LDA on r2SCAN+rVV10 geometries predicts that a free-standing (110) slab of polar orthorhombic (Pca21) Hf$_{0.5}$Zr$_{0.5}$O$_{2}$ with 5 cation layers (polar axis c, Hf and Zr in alternate planes, bare) (remark: not checked against measurements) has a surface energy γ (mean of both faces) of 1.9 J m-2, a relative energy ΔE referenced to monoclinic P21/c bulk of 937.4 meV per cation, a bulk energy of the parent phase with respect to monoclinic P21/c bulk of 43.9 meV per cation and a magnitude of the vacuum-level step across the film of 0.26 eV. B3LYP-D4/C-PCM predicts that the aqueous species Sb(OH)$_{2}$–OSb(OH)$_{2}$ (before any attack on the bond shown by the dash) has an internuclear distance of the scissile Sb–O bond to the leaving group of 2.007 Å. detailed balance with unit sticking on optB88-vdW//rev-vdW-DF2 gives atomic I adsorbed on Sc/Si-terminated ScSi(010) (axes c < a < b) (remark: the same calculation in rev-vdW-DF2 missed its lab check on binding energies; the program warned about an electronic state) a log10(k$_{des}$/s⁻¹) at 200 °C of -27.3, a log10(k$_{des}$/s⁻¹) at 300 °C of -20.2 and a log10(k$_{des}$/s⁻¹) at 400 °C of -15.1. r2SCAN+rVV10//rev-vdW-DF2 gives the reaction RuCp2* → Ru(Cp)* + (Cp)* on Ru(0001) precovered with 3.8 NH per nm² (1.59 nm² cell) (remark: the same calculation in rev-vdW-DF2 missed its lab check on clean surfaces' barriers; the saddle is mainly another motion than the bond's breaking; it binds differently on the clean surface; the clean surface's value is doubtful) a difference in gas-referenced transition-state energy between the covered and clean surfaces (covered − clean) of 0.64 eV. r2SCAN+rVV10 predicts that wurtzite GaN doped with 16.7% Lu on the cation sites ((0001) film at 0% biaxial strain, one quasi-random Ga40Lu8N48 cell) has an effective coordination number of Ga of 4.0, a mean bond distance of Ga to its bonded neighbours of 1.956 Å, an effective coordination number of Lu of 4.0, a mean bond distance of Lu to its bonded neighbours of 2.156 Å, an effective coordination number of N of 3.8 and a mean bond distance of N to its bonded neighbours of 1.975 Å. PBE0-D3(BJ) on r2SCAN+rVV10 geometries gives the reaction Si-O + H2 → Si-H + H-O of one molecule with one Si-O bond in amorphous-phase SiO$_{2}$ (at one 1.63 Å bond picked as typical, with the attacked Si bonded to 4 O, and the leaving O to 2 Si at an angle of 128° to the bond) (remark: not checked against measurements; a learned potential made the glass) an energy of the pre-reaction complex relative to the gas-phase molecule and the bare glass of -0.16 eV. harmonic transition-state theory on rev-vdW-DF2 predicts that the reaction CH3C(CH2)N* + O* → CH3C(CH)N* + OH* on Ni(111) (remark: this method missed its lab check on barriers) has a log10 of the forward rate coefficient in s⁻¹ per surface site at 200 °C, for unit coverages of the reactants of 1.5, a log10 of the forward rate coefficient in s⁻¹ per surface site at 300 °C, for unit coverages of the reactants of 3.5, a log10 of the forward rate coefficient in s⁻¹ per surface site at 400 °C, for unit coverages of the reactants of 5.0 and a log10 of the reverse rate constant in s⁻¹ at 300 °C, per site at unit coverages of 4.6. B3LYP-D4/C-PCM predicts that the fourth transition state in the aqueous cleavage of the Ti-N bond of Ti(OH)3-NHTi(OH)3 (a cluster model of the oxidised surface of a nitride of Ti) by H2O2 (keeping its O-O bond) (3 further explicit waters, etchant at 1 mol/L, a path on which the metal first binds the new group; at this point: Ti-N breaks) has an internuclear distance of the scissile Ti–N bond to the leaving group of 3.016 Å and a magnitude of the unstable-mode frequency of 67 cm-1. r2SCAN+rVV10 gives anatase TiO$_{2}$ co-doped with 1 Al and 1 Ta on Ti sites per 8 formula units (lowest arrangement found, stress-free, space group P-42m) (remark: not checked against measurements) a shortest lattice parameter of 3.769 Å, a second-longest lattice constant of 3.769 Å, a max(a, b, c) of 9.559 Å, a V/Z of 33.94 Å3 and a maximum displacement d$_{max}$ from ideal sites of 0.05 Å. B2GP-PLYP-D3(BJ)//ωB97X-D3(BJ) gives the gas-phase dissociative ionization e⁻ + SiH3(iPr-amd) → SiH3⁺ + iPr-amd + 2 e⁻ (iPr-amd: N,N'-diisopropylacetamidinato) (remark: not checked against measurements) a thermochemical reaction threshold ΔE(0 K) of 11.99 eV. r2SCAN gives an O atom (neighbours Zn at 1.98 Å (which has 4 O), In at 2.04 Å (5 O), Zn at 2.10 Å (4 O), Zn at 2.11 Å (4 O); 2.33 Å from the defect) at interstitial H (charge 0; as H on metal; nearest metals Zn at 1.7 Å, Ga at 2.4 Å, Zn at 2.5 Å, Ga at 2.8 Å and In at 3.0 Å) in non-crystalline InGaZnO$_{4}$ formed by cooling at 270 kelvin per picosecond (remark: a learned potential made the glass; the structure isn't a minimum in HSE06; this form is never the stable one in HSE06) a s-orbital spin population in the atom's PAW sphere of 0.006 electrons and a spin-up minus spin-down p occupancy of the atom's PAW sphere of 0.119 electrons. B3LYP-D4/C-PCM predicts that the first transition state in the aqueous cleavage of the Si-N bond of SiF3-NHSiH3 (a cluster model of silicon nitride) by OH⁻ with N(CH3)4⁺ (3 further explicit waters, etchant at 1 mol/L, its parts already together, associative path; at this point: Si-O forms and H transfer) has an internuclear distance of the scissile Si–N bond to the leaving group of 1.661 Å, a magnitude of the unstable-mode frequency of 54 cm-1, a r(Si–O, forming) of 2.940 Å and an entering group–reaction centre–leaving group angle of 80 °.